* (110) face of rutile SnO2 without adsorbates, ligand transfer O* + PCl3 → O-PCl2* + Cl*, which hands Cl to a top Sn atom (originally bonded to 5 O), 1.29 nm² cell: r2SCAN+rVV10 (remark: sensitive to the slab's thickness) transition-state Bader charge of the reacting Sn atom 2.54 e, transition-state Bader charge of the reacting O atom -1.21 e, transition-state Bader charge of the reacting P atom 1.48 e, transition-state Bader charge of the reacting Cl atom -0.47 e